Task: estimate the WC result for a Ba dopant on a Ti site in cubic Ti2C (12.5% Ba).
Answer: density of states within about 0.4 eV of the Fermi energy 0.737 states/eV per atom

Task: estimate the HSE06 hybrid DFT result for neutral antisite Ag on the Cu sublattice (site 3 of 3) in Ag1 Cu7 (Cmmm, #65) (32-atom cell).
Answer: density of states within about 0.4 eV of the Fermi energy 0.218 states/eV per atom